Simulation summary

Crystal & Symmetry & Functional & DOS at the Fermi level [per eV per atom] \\
\hline
Sn$_{3}$InRh$_{2}$Ca$_{2}$ & Cm & r2SCAN meta-GGA & 0.39 \\
Bi$_{3}$Te & Pmmn & r2SCAN+rVV10 & 0.67 \\
GaIrV & P-62m & r2SCAN meta-GGA & 0.32 \\
PdRh$_{2}$Zr$_{3}$ & P4/mmm & r2SCAN meta-GGA & 0.91 \\
Pt2Ag8Au & C2/m & r2SCAN meta-GGA & 0.30 \\
Rh$_{6}$Mo$_{5}$W & Cmmm & r2SCAN meta-GGA & 0.47 \\
Ca2FeRhO6 & P21/c & r2SCAN+U & 0.21 \\
In$_{4}$Mg$_{2}$CaBa & R-3m & r2SCAN meta-GGA & 0.28 \\
Zn$_{2}$Au$_{7}$Ca$_{2}$ & C2/m & r2SCAN meta-GGA & 0.34 \\
Sn$_{2}$Ba$_{2}$Sb$_{3}$ & C2/m & r2SCAN+rVV10 & 0.21 \\
SrAu3Ga & P63/mmc & r2SCAN meta-GGA & 0.31 \\
Ga$_{12}$Ir$_{6}$Ca & R-3m & r2SCAN meta-GGA & 0.30 \\
Ti3Rh5Pd & P63/mcm & r2SCAN meta-GGA & 0.65 \\
AgCu$_{4}$U & F-43m & r2SCAN meta-GGA & 0.64 \\
Al$_{5}$AuPtSr & Imm2 & r2SCAN meta-GGA & 0.24 \\
Hf$_{4}$PN$_{3}$ & P6$_{3}$/mmc & r2SCAN meta-GGA & 0.17 \\
FeMn$_{3}$ & Amm2 & r2SCAN meta-GGA & 0.96 \\
AuCu$_{2}$Pt$_{5}$Y$_{2}$ & P4/mbm & r2SCAN meta-GGA & 0.41 \\
Rh6B2P & C2/m & r2SCAN meta-GGA & 0.37 \\
cubic Laves phase LaAl2 & Fd-3m & r2SCAN meta-GGA & 0.62 \\
Ca4PtSn3 & Pmm2 & r2SCAN meta-GGA & 0.56 \\
IrThBC & P4/nmm & r2SCAN meta-GGA & 0.23 \\
Ag3Ni2PtO6 & C2/m & r2SCAN+U & 0.44 \\
Ir4CuB3 & Pmmm & r2SCAN meta-GGA & 0.31 \\
Y$_{6}$SbTe$_{2}$Se$_{3}$ & C2/m & r2SCAN+rVV10 & 0.39 \\
Fe$_{3}$Co$_{5}$Ca$_{2}$Sr$_{6}$O$_{24}$ & P1 & r2SCAN+U & 0.11 \\
Au$_{2}$PuRbSb$_{2}$ & P-3m1 & r2SCAN+rVV10 & 0.080 \\
Pt$_{2}$Ca$_{3}$Si$_{4}$ & C2/m & r2SCAN meta-GGA & 0.38 \\
Tl3MnSb2Se6 & C2/m & r2SCAN+rVV10 & 0.37 \\
Ba$_{4}$SbOTe & Cmcm & r2SCAN+rVV10 & 0.69 \\
Cr$_{3}$Nb$_{3}$C & Fd-3m & r2SCAN meta-GGA & 0.19 \\
MgNb5O8 & P4/m & r2SCAN meta-GGA & 0.13 \\